Simulation summary

| Crystal | Symmetry | System | Theory | Theoretical bandgap energy [eV] | experiment |
|---|---|---|---|---|---|
| Al<sub>2</sub>S<sub>3</sub> | R-3c | under biaxial strain of +3% in the (0001) plane | HSE06@PBE | 3.4 | unstrained Al2S3 (P61): band gap 4.1 eV |